When Cu2HgSiSe4 (space group I-4) (-0.8% biaxial strain in the (001) plane) is calculated with DFT-PBE, the computed E_gap is 0.00 eV.